cupric molybdate-III, (001) slab, d_slab = 11.6 Å | DFT (r2SCAN) (remark: not the ground state; doubtful: two programs disagree under PBEsol) | magnetic moment 0.17 μ_B/atom